Calculated properties

crystal	symmetry	case	functional	remark	result
Ti2Se3Te	P-6m2	-	GGA-PBEsol	doubtful: it includes the strain energy of another functional's geometry	formation energy -0.89 eV per atom
ordered As<sub>2</sub>Te<sub>1.5</sub>S<sub>1.5</sub>	Cm, #8	biaxially strained by -1.2% in the (001) plane	HSE06+D3	-	longest distance from Te to its first shell of neighbours 3.034 Å; strain normal to the (001) plane 0.735 %
C<sub>2</sub>H<sub>12</sub>Ga<sub>2</sub>N<sub>2</sub>	P2<sub>1</sub>/c, #14	-	PBEsol+D3(BJ)	doubtful: it includes the strain energy of another functional's geometry	formation energy -0.18 eV per atom
CdZn<sub>5</sub>S<sub>5</sub>Se	P3m1, #156	-	Stillinger-Weber (force field)	-	elastic constant C44 27.78 GPa; Poisson's ratio (Hill average) 0.327; longitudinal speed of sound in a polycrystal 5.264 km/s; transverse speed of sound in a polycrystal 2.668 km/s; elastic Debye temperature 322.1 K